Simulation summary

We ran r2SCAN+rVV10 on La₄PdPtI₂ (space group #10) and found that its lanthanum 5d density of states at the Fermi energy per eV per lanthanum atom is 1.19, its lanthanum 4f density of states at the Fermi energy per eV per lanthanum atom is 0.15, its palladium 4d density of states at the Fermi energy per eV per palladium atom is 0.059, its platinum 5d density of states at the Fermi energy per eV per platinum atom is 0.053 and its iodine 5p density of states at the Fermi energy per eV per iodine atom is 0.060. We ran r²SCAN on Sr₃In₃Al₂ (space group #12) and found that its strontium 4d density of states at the Fermi energy per eV per strontium atom is 0.42, its indium 5s density of states at the Fermi energy per eV per indium atom is 0.055, its indium 5p density of states at the Fermi energy per eV per indium atom is 0.40 and its aluminum 3p density of states at the Fermi energy per eV per aluminum atom is 0.36.